beta-silicon nitride, O dopant on a N site (O_N), charge -2, spin 1/2, on the N site with 3 Si at a mean 1.74 Å, about C1 symmetry, nucleus: Si with 4 N at 1.71 to 1.74 Å, 5.1 Å from the atom with the most spin | r²SCAN on HSE06 geometries (remark: this charge is never the stable one; the isotropic part lacks core polarization) | isotropic part of the ²⁹Si hyperfine tensor -31.5 MHz | anisotropic part b of the silicon-29 hyperfine interaction (where A∥ = a + 2b) -1.61 MHz
zinc blende aluminum arsenide (F-43m, #216), Al-on-As antisite defect (Al_As), most favourable atomic arrangement for each defect charge | HSE06 (remark: not checked against measurements) | (0/+1) donor level above the valence band 0.75 eV | dε(+1/0)/dP, referenced to the VBM -4 meV/GPa | pressure coefficient of EC − ε(+1/0) -18 meV/GPa